PBEsol predicts that Al7BSb8 (Imm2) has an energy of mixing from AlSb and BSb in the P42/mnm structure of 61.62 meV/atom.